Simulation summary

crystal & space group & system & theory & result \\
\hline
SnCN2 & Pnma, orthorhombic & no spin & r2SCAN & atomic volume 15.8 Å³ per atom \\
GaThSi & P-4m2, tetragonal & - & the RPA on the bulk modulus (on r2SCAN's orbitals) & RPA bulk modulus 113 GPa \\